At the PBEsol ΔSCF on r²SCAN+rVV10 geometries level, a C atom (bonded to 3 H and N; one of 8 alike) of intact adsorbed Ti(NMe2)4 on pristine CoSi2(111) terminated by a complete Si–Co–Si triple layer (coverage 0.91 per nm²) (remark: its lab check passed, but had no case like this) shows a C 1s binding energy (referenced to the Fermi level, calibrated to one measured line) of 285.38 eV. At the r²SCAN ΔSCF on r²SCAN+rVV10 geometries level, a C atom (bonded to 3 C and Ir) of intact adsorbed (1,3-cyclohexadiene)(methylcyclopentadienyl)iridium on 0.25 ML O(fcc)/Ir(111)-(2×2) (coverage 0.98 per nm²) (remark: its lab check passed, but had no case like this) shows a C 1s binding energy (referenced to the Fermi level, calibrated to one measured line) of 285.31 eV. At the RPBE ΔSCF on r²SCAN+rVV10 geometries level, a C atom (in C3H9Si; bonded to 3 H and Si, and to W of the surface; one of 2 alike) of the adsorbed product of the step SiMe3(NMe2) → SiMe3* + NMe2* on bare W(110) surface (coverage 0.88 per nm²) (remark: its lab check passed, but had no case like this; the product may have lower forms) shows a C 1s binding energy (referenced to the Fermi level, calibrated to one measured line) of 284.00 eV. At the HSE06 ΔSCF on r²SCAN+rVV10 geometries level, a C atom (bonded to 3 H and C) of intact adsorbed EtOH on bare monoclinic HfO2(001) (coverage 0.95 per nm²) (remark: its lab check passed, but had no case like this; the surface is metastable, as it has a lower form; at best metastable, as a reacted form is lower) shows a C 1s binding energy (referenced to the vacuum level of the adsorbate-free surface, calibrated to one measured line) of 291.03 eV.